gaseous Mo(CO)3(NH3) (name: amminetricarbonylmolybdenum) was studied in G0W0@ωB97X-D3(BJ)//ωB97X-D3(BJ) (remark: not checked against measurements), where its binding energy of the occupied level numbered 13 from the HOMO, degenerate sets counted once equals 32.8 eV.